With DFT-PBEsol, we obtain for NaCl-type strontium sulphide (+2.4% [111] uniaxial strain) a strain energy of 3.167 meV atom⁻¹ and an axial stress under uniaxial loading (tensile positive) of 1.675 GPa.

With DFT-PBEsol, we obtain for the yttrium aluminum nitride YAlN2 (P3m1) (ε_biax = +3% in the (0001) plane) a cell volume per atom of 14.4 Å³/atom.

With DFT-r2SCAN, we obtain for the vanadium carbide VC2 (P6/mmm) (constrained to the VB2 lattice) (remark: doubtful; without LO-TO splitting) a highest phonon wavenumber at q = 0 (without LO–TO splitting) of 420 cm⁻¹.

Calculations on intermetallic Ru2Rh (P-3m1) with DFT-PBEsol yield a density of 12.59 g/cm3, an average nearest-neighbor distance of 2.628 Å, a cell parameter a of 2.666 Å, a length of lattice vector c of 6.540 Å and an average nearest-neighbor distance at the 12-coordinate Rh site of 2.682 Å.